Calculated properties

diamond (carbon), Be_C–Mg_C complex, charge 0, spin 1, about C3v symmetry, nucleus: Be with 6 C at 1.63 to 1.89 Å and 1 Mg at 1.90 Å, part of the defect, 3.47 Å from the atom with the most spin; HSE06; l = 1 component of the spin population in the atom's PAW sphere: 0.005 electrons
CH2 adsorbed on Ru(0001) precovered with 1.9 chd per nm², 1.59 nm² cell, chd: 1,3-cyclohexadiene; RPBE//rev-vdW-DF2 (remark: the same calculation in rev-vdW-DF2 missed its lab check on clean surfaces); formation energy relative to CH4(g) and H2(g): 1.15 eV